DFT results

orthorhombic lutetium platinum silicide (LuPt2Si) (Pnma), r2SCAN-relaxed structure, c < b < a; r²SCAN; ρ₀λ product along a (constant mean free path approximation) 35.6 ×10⁻¹⁶ Ω m²; b-axis ρ₀λ figure of merit in the constant-mean-free-path approximation 19.2 ×10⁻¹⁶ Ω m²; resistivity–mean free path product for transport along c, constant-λ approximation 18.4 ×10⁻¹⁶ Ω m²; resistivity × mean free path (constant MFP, based on direction-averaged conductivity) 22.3 ×10⁻¹⁶ Ω m²
tetragonal intermetallic Ca2Au2Pb (P4/mbm), structure optimized with r2SCAN; LAK; ρ₀λ product along a (constant mean free path approximation) 19.5 ×10⁻¹⁶ Ω m²; resistivity–mean free path product for transport along c, constant-λ approximation 12.3 ×10⁻¹⁶ Ω m²; resistivity × mean free path (constant MFP, based on direction-averaged conductivity) 16.3 ×10⁻¹⁶ Ω m²
hexagonal hafnium copper silicide (Hf3Cu4Si2) (P-62m), structure optimized with r2SCAN; GGA-PBEsol; ρ₀λ product along a (constant mean free path approximation) 27.8 ×10⁻¹⁶ Ω m²; resistivity–mean free path product for transport along c, constant-λ approximation 27.6 ×10⁻¹⁶ Ω m²; resistivity × mean free path (constant MFP, based on direction-averaged conductivity) 27.7 ×10⁻¹⁶ Ω m²
orthorhombic zirconium palladium phosphide (Zr5Pd9P7) (Amm2), relaxed using the r2SCAN functional, a the shortest axis and b the longest; GGA-PBEsol; ρ₀λ product along a (constant mean free path approximation) 53.6 ×10⁻¹⁶ Ω m²; b-axis ρ₀λ figure of merit in the constant-mean-free-path approximation 88.0 ×10⁻¹⁶ Ω m²; resistivity–mean free path product for transport along c, constant-λ approximation 42.9 ×10⁻¹⁶ Ω m²; resistivity × mean free path (constant MFP, based on direction-averaged conductivity) 56.2 ×10⁻¹⁶ Ω m²
tetragonal intermetallic Nb3Ga2 (P4/mbm), structure optimized with r2SCAN; r²SCAN + spin-orbit coupling; ρ₀λ product along a (constant mean free path approximation) 25.6 ×10⁻¹⁶ Ω m²; resistivity–mean free path product for transport along c, constant-λ approximation 11.5 ×10⁻¹⁶ Ω m²; resistivity × mean free path (constant MFP, based on direction-averaged conductivity) 18.1 ×10⁻¹⁶ Ω m²
orthorhombic niobium nickel arsenide (NbNiAs2) (Pnma), structure optimized with r2SCAN, axes chosen so that c > a > b; HSE; ρ₀λ product along a (constant mean free path approximation) 23.5 ×10⁻¹⁶ Ω m²; b-axis ρ₀λ figure of merit in the constant-mean-free-path approximation 23.8 ×10⁻¹⁶ Ω m²; resistivity–mean free path product for transport along c, constant-λ approximation 30.6 ×10⁻¹⁶ Ω m²; resistivity × mean free path (constant MFP, based on direction-averaged conductivity) 25.6 ×10⁻¹⁶ Ω m²
orthorhombic ruthenium antimonide (RuSb) (Pnma), structure optimized with r2SCAN, axes chosen so that c > a > b; GGA-PBEsol; ρ₀λ product along a (constant mean free path approximation) 16.3 ×10⁻¹⁶ Ω m²; b-axis ρ₀λ figure of merit in the constant-mean-free-path approximation 8.94 ×10⁻¹⁶ Ω m²; resistivity–mean free path product for transport along c, constant-λ approximation 13.9 ×10⁻¹⁶ Ω m²; resistivity × mean free path (constant MFP, based on direction-averaged conductivity) 12.2 ×10⁻¹⁶ Ω m²
tetragonal intermetallic ZrIn2 (I41/amd), structure optimized with r2SCAN; GGA-PBEsol; ρ₀λ product along a (constant mean free path approximation) 20.0 ×10⁻¹⁶ Ω m²; resistivity–mean free path product for transport along c, constant-λ approximation 30.2 ×10⁻¹⁶ Ω m²; resistivity × mean free path (constant MFP, based on direction-averaged conductivity) 22.6 ×10⁻¹⁶ Ω m²
B20 rhodium monosilicide; r²SCAN + spin-orbit coupling (remark: not checked against measurements); product of bulk resistivity and electron mean free path, ρ₀λ, for constant mean free path 78.1 ×10⁻¹⁶ Ω m²
4H-metallic silver, structure optimized with r2SCAN; HSE; ρ₀λ product along a (constant mean free path approximation) 8.52 ×10⁻¹⁶ Ω m²; resistivity–mean free path product for transport along c, constant-λ approximation 8.89 ×10⁻¹⁶ Ω m²; resistivity × mean free path (constant MFP, based on direction-averaged conductivity) 8.64 ×10⁻¹⁶ Ω m²
orthorhombic intermetallic SrZn5 (Pnma), r2SCAN-optimized geometry with lattice parameters b < c < a; r²SCAN; ρ₀λ product along a (constant mean free path approximation) 19.9 ×10⁻¹⁶ Ω m²; b-axis ρ₀λ figure of merit in the constant-mean-free-path approximation 19.5 ×10⁻¹⁶ Ω m²; resistivity–mean free path product for transport along c, constant-λ approximation 19.6 ×10⁻¹⁶ Ω m²; resistivity × mean free path (constant MFP, based on direction-averaged conductivity) 19.7 ×10⁻¹⁶ Ω m²
Ir6Sn5B2 (P-62m), r2SCAN structure; LAK; ρ₀λ product along a (constant mean free path approximation) 40.3 ×10⁻¹⁶ Ω m²; resistivity–mean free path product for transport along c, constant-λ approximation 18.9 ×10⁻¹⁶ Ω m²; resistivity × mean free path (constant MFP, based on direction-averaged conductivity) 29.3 ×10⁻¹⁶ Ω m²
Lu3Os (Pnma), r2SCAN structure, axes c < a < b; LAK; ρ₀λ product along a (constant mean free path approximation) 41.3 ×10⁻¹⁶ Ω m²; b-axis ρ₀λ figure of merit in the constant-mean-free-path approximation 28.2 ×10⁻¹⁶ Ω m²; resistivity–mean free path product for transport along c, constant-λ approximation 36.4 ×10⁻¹⁶ Ω m²; resistivity × mean free path (constant MFP, based on direction-averaged conductivity) 34.4 ×10⁻¹⁶ Ω m²
trigonal intermetallic Li13Sn5 (P-3m1), structure optimized with r2SCAN; r²SCAN; ρ₀λ product along a (constant mean free path approximation) 21.0 ×10⁻¹⁶ Ω m²; resistivity–mean free path product for transport along c, constant-λ approximation 45.0 ×10⁻¹⁶ Ω m²; resistivity × mean free path (constant MFP, based on direction-averaged conductivity) 25.5 ×10⁻¹⁶ Ω m²
body-centered cubic elemental lithium; HSE (remark: not checked against measurements); product of bulk resistivity and electron mean free path, ρ₀λ, for constant mean free path 9.67 ×10⁻¹⁶ Ω m²
cubic intermetallic LuGa3 (Pm-3m), structure optimized with r2SCAN; LAK; product of bulk resistivity and electron mean free path, ρ₀λ, for constant mean free path 9.23 ×10⁻¹⁶ Ω m²
orthorhombic tungsten nickel boride (W2NiB2) (Immm), structure optimized with r2SCAN, axes chosen so that c > b > a; r²SCAN + spin-orbit coupling; ρ₀λ product along a (constant mean free path approximation) 27.2 ×10⁻¹⁶ Ω m²; b-axis ρ₀λ figure of merit in the constant-mean-free-path approximation 28.3 ×10⁻¹⁶ Ω m²; resistivity–mean free path product for transport along c, constant-λ approximation 35.2 ×10⁻¹⁶ Ω m²; resistivity × mean free path (constant MFP, based on direction-averaged conductivity) 29.8 ×10⁻¹⁶ Ω m²
Lu2CoGa8 (P4/mmm), r2SCAN structure; r²SCAN; ρ₀λ product along a (constant mean free path approximation) 11.1 ×10⁻¹⁶ Ω m²; resistivity–mean free path product for transport along c, constant-λ approximation 28.2 ×10⁻¹⁶ Ω m²; resistivity × mean free path (constant MFP, based on direction-averaged conductivity) 13.9 ×10⁻¹⁶ Ω m²
hexagonal caesium graphite (CsC8) (P6/mmm), structure optimized with r2SCAN; HSE; ρ₀λ product along a (constant mean free path approximation) 15.9 ×10⁻¹⁶ Ω m²; resistivity–mean free path product for transport along c, constant-λ approximation 188 ×10⁻¹⁶ Ω m²; resistivity × mean free path (constant MFP, based on direction-averaged conductivity) 22.9 ×10⁻¹⁶ Ω m²
CsCl-type OsAl; TASK (remark: not checked against measurements); product of bulk resistivity and electron mean free path, ρ₀λ, for constant mean free path 5.58 ×10⁻¹⁶ Ω m²
L10 CuAu (P4/mmm); HSE (remark: not checked against measurements; the lattice has imaginary phonons at 295 K in one or more functionals); ρ₀λ product along a (constant mean free path approximation) 7.78 ×10⁻¹⁶ Ω m²; resistivity–mean free path product for transport along c, constant-λ approximation 9.01 ×10⁻¹⁶ Ω m²; directionally averaged resistivity–mean free path product, constant-λ approximation 8.15 ×10⁻¹⁶ Ω m²
D1a MoNi4, structure optimized with r2SCAN; r²SCAN; ρ₀λ product along a (constant mean free path approximation) 12.1 ×10⁻¹⁶ Ω m²; resistivity–mean free path product for transport along c, constant-λ approximation 8.88 ×10⁻¹⁶ Ω m²; resistivity × mean free path (constant MFP, based on direction-averaged conductivity) 10.8 ×10⁻¹⁶ Ω m²
orthorhombic intermetallic LiLaSn2 (Cmcm), DFT-r2SCAN optimised structure, c0 < a0 < b0; LAK; ρ₀λ product along a (constant mean free path approximation) 24.3 ×10⁻¹⁶ Ω m²; b-axis ρ₀λ figure of merit in the constant-mean-free-path approximation 74.9 ×10⁻¹⁶ Ω m²; resistivity–mean free path product for transport along c, constant-λ approximation 26.2 ×10⁻¹⁶ Ω m²; resistivity × mean free path (constant MFP, based on direction-averaged conductivity) 32.4 ×10⁻¹⁶ Ω m²
AgAuTe4 (P2/c), r2SCAN structure, axes b < a < c; r²SCAN + spin-orbit coupling (remark: without dispersion, so weakly bound layers or chains may lie too far apart; its Fermi surface is small, so slight doping could change this greatly; it has a gap, or nearly one, in some functional, so may be no metal); resistivity × mean free path (constant MFP, based on direction-averaged conductivity) 1090 ×10⁻¹⁶ Ω m²